cubic MgNbIrZn (space group F-43m) | r²SCAN | distance between the nearest magnesium and iridium atoms: 2.73 Å | distance between the nearest magnesium and zinc atoms: 2.73 Å | distance between the nearest niobium and iridium atoms: 2.73 Å
tetragonal Rb<sub>4</sub>RhSbCl<sub>12</sub> (space group P4/mmm) | HSE | calculated E<sub>g</sub> (with SOC): 1.15 eV
CoMn2(PO4)3 (space group P-1) | r²SCAN+U shifted to the HSE06 gap | refractive index for 589 nm light polarised at an angle of 4° to the b-axis: 2.12 | 589 nm refractive index along an indicatrix axis inclined at 3° to a: 2.15 | refractive index (589 nm, nearly ⊥ ab plane): 2.58
tetragonal PdAlCr<sub>4</sub>S<sub>8</sub> (space group I-4m2) | HSE | calculated minimum direct energy gap: 1.38 eV
natisite-type Na<sub>2</sub>TiGeO<sub>5</sub> | r²SCAN | in-plane (ab) electron effective mass: 3.3 m₀ | conduction-band effective mass along c: 24 m₀
triclinic (XeF<sub>2</sub>)(N<sub>2</sub>O<sub>4</sub>) (space group P-1) | r²SCAN+rVV10 | second-order elastic constant C<sub>45</sub>: 1.6 GPa | second-order elastic constant C<sub>46</sub>: 0.6 GPa | second-order elastic constant C<sub>56</sub>: -4.3 GPa
HfZr3Bi2Sb2 (space group P3m1) | r²SCAN+rVV10 | second-order elastic constant C<sub>11</sub>: 131 GPa | second-order elastic constant C<sub>12</sub>: 73.6 GPa | second-order elastic constant C<sub>13</sub>: 81.6 GPa | second-order elastic constant C<sub>33</sub>: 143 GPa | second-order elastic constant C<sub>44</sub>: 92.5 GPa | second-order elastic constant C<sub>14</sub>: -0.6 GPa
monoclinic ScPtGaAl (space group C2/m) | r²SCAN | bulk modulus K: 127 GPa
In2Ga5 (space group C2/m) | r²SCAN | real part of the dielectric function at 633 nm: -39 | imaginary part of the dielectric function at 633 nm: 33
monoclinic FeSb(PO<sub>4</sub>)<sub>2</sub> (space group P2<sub>1</sub>/m) | r²SCAN+U+rVV10 | density: 4.08 g/cm^3
orthorhombic Cs<sub>2</sub>ReO<sub>3</sub>Cl<sub>3</sub> (space group Pnma) | r²SCAN | non-SOC r2SCAN band gap: 2.66 eV
monoclinic Tl<sub>2</sub>PrNdS<sub>4</sub> (space group P2/m) | r²SCAN+rVV10 (remark: 4f levels left out) | calculated minimum direct energy gap: 1.81 eV | calculated E<sub>g</sub> (with SOC): 1.70 eV | calculated direct band gap with SOC: 1.80 eV